Task: estimate the r2SCAN result for the (113) face of Mg3NiGa3 in C2/m (without spin polarization).
Answer: work function 4.01 eV

Q: What does r2SCAN give for the (211) surface of TiGe in Pnma?
A: The work function is 4.11 eV.

Task: estimate the r2SCAN result for the (001) face of HfZr2O in C2/c.
Answer: work function 4.15 eV

Q: What does r2SCAN give for the (211) face of Zr4PdSi in P4/mcc?
A: The work function is 3.95 eV.

Q: What does PBEsol give for the (001) face of VAgAl in P4/nmm?
A: The work function is 4.64 eV.

Task: estimate the PBEsol result for the (101) face of orthorhombic heptachromium tricarbide (without spin polarization).
Answer: work function 4.36 eV

Q: What does r2SCAN+rVV10 give for the (111) face of Pd3Se4 in Fd-3m?
A: The work function is 5.03 eV.

Task: estimate the r2SCAN result for the (101) face of ditantalum boride (Ta2B) in I4/m.
Answer: work function 3.55 eV